Ti6Zn4AlCd (C2/m)
functional: DFT-LDA
density of states within about 0.4 eV of the Fermi level: 1.015 states/eV per atom
largest spin moment on one atom: 0.000 μB

ordered YSi0.5Ge0.5 (Amm2)
functional: HSE
density of states within about 0.4 eV of the Fermi level: 0.408 states/eV per atom
highest zone-centre vibration of the computed cell: 303.6 cm⁻¹
energy of mixing from YSi and YGe in the Cmcm structure: 7.287 meV/atom

Hf2Ti3MoN6 (P-3m1)
functional: r2SCAN+rVV10
density of states within about 0.4 eV of the Fermi level: 0.474 states/eV per atom

BaSrRuCdO6 (Cm)
functional: LAK
density of states within about 0.4 eV of the Fermi level: 0.359 states/eV per atom
spin polarisation near the Fermi level: 96.67 %
largest spin moment on one atom: 1.573 μB

AlGa3P2N2 (I4/mmm)
functional: GGA-PBEsol
density of states within about 0.4 eV of the Fermi level: 0.333 states/eV per atom
highest zone-centre vibration of the computed cell: 435.1 cm⁻¹

BaZnGe (Cmcm)
functional: optB88-vdW
density of states within about 0.4 eV of the Fermi level: 0.379 states/eV per atom

MnReRh4Al6 (I4/mmm)
functional: HSE
density of states within about 0.4 eV of the Fermi level: 0.203 states/eV per atom
spin polarisation near the Fermi level: -5.88 %
highest zone-centre vibration of the computed cell: 409.2 cm⁻¹
largest spin moment on one atom: 3.796 μB
energy of mixing from MnRh2Al3 and ReRh2Al3 in the P4/mmm structure: -59.93 meV/atom

Rh2FeGa (P4/mmm)
functional: r²SCAN
density of states within about 0.4 eV of the Fermi level: 0.526 states/eV per atom
spin polarisation near the Fermi level: -50.84 %
highest zone-centre vibration of the computed cell: 271.5 cm⁻¹
largest spin moment on one atom: 3.374 μB